{"formula": "BaPbZr2O6", "sg": "Pmm2", "case": "-3% biaxial strain in the (001) plane, other dimensions held", "xc": "MACE-MPA-0 (machine-learned potential)", "energy relative to the unstrained structure [meV/atom]": 30.91, "mean biaxial stress (tension positive) [GPa]": -11.49}
{"formula": "ordered PbZr0.5Ti0.5O3", "sg": "I4/m", "case": "+1.6% (001) biaxial strain", "xc": "GGA-PBEsol", "energy relative to the unstrained structure [meV/atom]": 5.452, "mean biaxial stress (tension positive) [GPa]": 4.424}
{"formula": "ordered W0.5Mo0.5O3", "sg": "P21", "case": "uniaxial strain ∥ [010]: -3%", "xc": "GGA-PBE", "energy relative to the unstrained structure [meV/atom]": -0.395, "axial stress under uniaxial loading (tensile positive) [GPa]": -0.443}
{"formula": "Co4HfZrSi4", "sg": "C2/m", "case": "-1% biaxial strain in the (100) plane", "xc": "PET-OMAD-S (machine-learned potential)", "energy relative to the unstrained structure [meV/atom]": 2.617, "mean biaxial stress (tension positive) [GPa]": -3.259}
{"formula": "Zr2CN", "sg": "P4/mmm", "case": "+3% biaxial strain parallel to (100), zero out-of-plane strain", "xc": "PET-MAD-S 1.6 (machine-learned potential)", "energy relative to the unstrained structure [meV/atom]": 35.52, "mean biaxial stress (tension positive) [GPa]": 14.16}
{"formula": "Ba2ZrTiO6", "sg": "P4/mmm", "case": "-1% uniaxial strain along [110]", "xc": "GGA-PBEsol", "energy relative to the unstrained structure [meV/atom]": 1.261, "axial stress under uniaxial loading (tensile positive) [GPa]": -2.894}
{"formula": "CuInSe2", "sg": "P-4m2", "case": "+2% biaxial strain parallel to (001), zero out-of-plane strain", "xc": "GGA-PBEsol", "energy relative to the unstrained structure [meV/atom]": 7.445, "mean biaxial stress (tension positive) [GPa]": 2.482}
{"formula": "GeSSe", "case": "ultrathin sheet, biaxially strained in plane by +3%", "xc": "LAK", "energy relative to the unstrained structure [meV/atom]": 21.01, "avg. in-plane σ2D (tension > 0) [N/m]": 2.686}
{"formula": "ordered HgSe0.25Te0.5S0.25", "sg": "Aem2", "case": "-2.25% (001) biaxial strain", "xc": "GGA-PBEsol", "energy relative to the unstrained structure [meV/atom]": 3.828, "mean biaxial stress (tension positive) [GPa]": -0.889}
{"formula": "InGaScAlO6", "sg": "Cm", "case": "+1.5% biaxial strain in the (001) plane, other dimensions held", "xc": "MACE-MPA-0 (machine-learned potential)", "energy relative to the unstrained structure [meV/atom]": 5.519, "mean biaxial stress (tension positive) [GPa]": 4.656}
{"formula": "hexagonal K2CO3", "case": "uniaxial strain ∥ [0001]: -3%", "xc": "GGA-PBE", "energy relative to the unstrained structure [meV/atom]": 1.217, "axial stress under uniaxial loading (tensile positive) [GPa]": -0.594}
{"formula": "InS", "case": "ultrathin sheet, in-plane uniaxial ε = +1.6%, ⊥ shortest lattice translation", "xc": "GGA-PBE", "energy relative to the unstrained structure [meV/atom]": 1.075, "uniaxial stress (tension positive) [N/m]": 0.848}
{"formula": "cuprite (Cu2O)", "case": "+6.75% shear, axes [001] and [110]", "xc": "rigid-ion Morse (force field)", "energy relative to the unstrained structure [meV/atom]": 3.769, "tangential stress [GPa]": 1.433}
{"formula": "InGaO3", "sg": "R32", "case": "-2.25% (10-10) biaxial strain", "xc": "GGA-PBE", "energy relative to the unstrained structure [meV/atom]": 10.33, "mean biaxial stress (tension positive) [GPa]": -6.191}
{"formula": "TiHfCN", "sg": "Cm", "case": "uniaxial strain ∥ [010]: -1.5%", "xc": "PET-OMAD-S (machine-learned potential)", "energy relative to the unstrained structure [meV/atom]": 3.113, "axial stress under uniaxial loading (tensile positive) [GPa]": -6.283}
{"formula": "InAlGa2N3P", "sg": "Pm", "case": "-3% biaxial strain in the (001) plane", "xc": "r²SCAN", "energy relative to the unstrained structure [meV/atom]": 23.63, "mean biaxial stress (tension positive) [GPa]": -8.984}
{"formula": "cubic ZnS", "case": "+0.75% (110) biaxial strain", "xc": "PBEsol+D3(BJ)", "energy relative to the unstrained structure [meV/atom]": 1.119, "mean biaxial stress (tension positive) [GPa]": 1.175}
{"formula": "InGaZnO4", "sg": "R3m", "case": "uniaxial strain ∥ [11-20]: -3%", "xc": "GGA-PBEsol", "energy relative to the unstrained structure [meV/atom]": 5.554, "axial stress under uniaxial loading (tensile positive) [GPa]": -5.004}
{"formula": "TaWSe2Te2", "sg": "P3m1", "case": "+3% biaxial strain parallel to (0001), zero out-of-plane strain", "xc": "rev-vdW-DF2", "remark": "doubtful", "energy relative to the unstrained structure [meV/atom]": 21.42}
{"formula": "spinel AgIn5S8", "case": "-1% (001) biaxial strain", "xc": "SevenNet-0 (machine-learned potential)", "energy relative to the unstrained structure [meV/atom]": 0.440, "mean biaxial stress (tension positive) [GPa]": -0.298}
{"formula": "Sn3GeSi2N8", "sg": "Imm2", "case": "-0.8% biaxial strain in the (010) plane", "xc": "PET-OMAD-S (machine-learned potential)", "energy relative to the unstrained structure [meV/atom]": 2.305, "mean biaxial stress (tension positive) [GPa]": -4.199}
{"formula": "ordered Sc0.5Al0.5N", "sg": "P3m1", "case": "+3% (0001) biaxial strain", "xc": "PET-OMAD-S (machine-learned potential)", "energy relative to the unstrained structure [meV/atom]": 9.391, "mean biaxial stress (tension positive) [GPa]": 2.425}
{"formula": "Na5H7Se4O18", "sg": "P-1", "case": "-1.2% (010) biaxial strain", "xc": "r²SCAN", "energy relative to the unstrained structure [meV/atom]": 1.076, "mean biaxial stress (tension positive) [GPa]": -0.906}
{"formula": "ordered Ge0.5Si2.5N4", "sg": "I-4", "case": "uniaxial strain ∥ [110]: -2%", "xc": "GFN1-xTB (tight binding)", "energy relative to the unstrained structure [meV/atom]": 3.669, "axial stress under uniaxial loading (tensile positive) [GPa]": -5.450}
{"formula": "TiPBr", "case": "ultrathin sheet, in-plane uniaxial ε = +1.5%, ⊥ shortest lattice translation", "xc": "PET-OMat-S (machine-learned potential)", "energy relative to the unstrained structure [meV/atom]": 2.470, "uniaxial stress (tension positive) [N/m]": 1.797}
{"formula": "ordered Sn0.25Si0.75C", "sg": "P-43m", "case": "uniaxial strain ∥ [111]: +1%", "xc": "PET-MAD-S 1.6 (machine-learned potential)", "energy relative to the unstrained structure [meV/atom]": 1.594, "axial stress under uniaxial loading (tensile positive) [GPa]": 4.398}
{"formula": "Fe2Co2PtNi3", "sg": "P4mm", "case": "uniaxial strain ∥ [001]: -3%", "xc": "MACE-MPA-0 (machine-learned potential)", "energy relative to the unstrained structure [meV/atom]": 4.242, "axial stress under uniaxial loading (tensile positive) [GPa]": -3.648}
{"formula": "ordered CdS0.5Te0.5", "sg": "P3m1", "case": "+3% (0001) biaxial strain", "xc": "PET-OMat-S (machine-learned potential)", "energy relative to the unstrained structure [meV/atom]": 11.83, "mean biaxial stress (tension positive) [GPa]": 1.974}
{"formula": "GeSiC2", "sg": "R3m", "case": "-0.5% biaxial strain in the (11-20) plane", "xc": "optB88-vdW", "energy relative to the unstrained structure [meV/atom]": 0.882, "mean biaxial stress (tension positive) [GPa]": -2.482}
{"formula": "HfNI", "case": "ultrathin sheet, biaxially strained in plane by -2%", "xc": "optB88-vdW", "energy relative to the unstrained structure [meV/atom]": 13.10, "avg. in-plane σ2D (tension > 0) [N/m]": -5.466}
{"formula": "Ga2Al2P3As", "sg": "Cm", "case": "+1.5% uniaxial strain along [001]", "xc": "GFN1-xTB (tight binding)", "energy relative to the unstrained structure [meV/atom]": 1.523, "axial stress under uniaxial loading (tensile positive) [GPa]": 1.454}
{"formula": "CdZn2S3", "sg": "P3m1", "case": "-2.4% (0001) biaxial strain", "xc": "LDA", "energy relative to the unstrained structure [meV/atom]": 10.47, "mean biaxial stress (tension positive) [GPa]": -3.499}